1. GeSi$_{7}$C$_{8}$ (space group P3m1, no. 156), +2% uniaxial strain along [0001], other dimensions held: r2SCAN calculated lowest direct bandgap 3.711 eV
2. AgP$_{2}$BiSe$_{6}$, two-dimensional (2D) nanosheet, +3% biaxial strain in its plane: GLLB-SC calculated lowest direct bandgap 2.758 eV
3. wurtzite magnesium selenide: HSE06@PBE calculated lowest direct bandgap 3.576 eV [lab value: MgSe (zinc blende, F-43m): band gap = 4.05 eV (300 K)]
4. cubic barium titanate, +1.8% shear strain between [110] and [001]: PW91 calculated lowest direct bandgap 1.802 eV [lab value: unstrained BaTiO3 (Pm-3m): band gap = 3.41 eV (thermal gap from high-temperature equilibrium conductivity (above 600 C), conductivity minimum vs PO2)]
5. Ga$_{8}$Se$_{7}$S (space group P3m1, no. 156), -3.6% biaxial strain in the (0001) plane, other dimensions held: HSE06@PBE calculated lowest direct bandgap 2.357 eV
6. WO$_{3}$ (tungsten trioxide) (space group P$\bar{4}$2$_{1}$m, no. 113): HSE06@PBE calculated lowest direct bandgap 2.898 eV [lab value: WO3 (P21/c): smallest direct gap = 3.5 eV (direct optical gap, photoelectrochemical)]
7. ScInN$_{2}$ (space group P4/mmm, no. 123): PW91 calculated lowest direct bandgap 0.752 eV
8. 2H-germanium carbide: HSE06+D3(BJ)-ATM calculated lowest direct bandgap 3.781 eV
9. Cd$_{3}$HgS$_{3}$Se (space group P3m1, no. 156), on the lattice of HgZn3S3Se: HSE06@PBE calculated lowest direct bandgap 1.696 eV
10. MgCdSSe (space group P3m1, no. 156): RPBE+U calculated lowest direct bandgap 1.453 eV
11. Ca$_{3}$Zn$_{6}$As$_{3}$BiP$_{2}$ (space group P31m, no. 157), +1.6% uniaxial strain along [11-20], other dimensions held: HSEsol calculated lowest direct bandgap 0.904 eV
12. SnSi5C6 (space group Cm), -1.2% biaxial strain in the (001) plane: PBE calculated lowest direct bandgap 1.251 eV